At the transition-state theory on r2SCAN+rVV10 level, one adsorbed iridium atom at a step with a triangular microfacet (B type) on the (111) surface of copper (remark: this method missed its lab check on barriers; the adatom is metastable, as it's lower once it enters or rearranges the surface) shows a rate per path of hopping on the terrace (25 °C) of 8e+10 s⁻¹.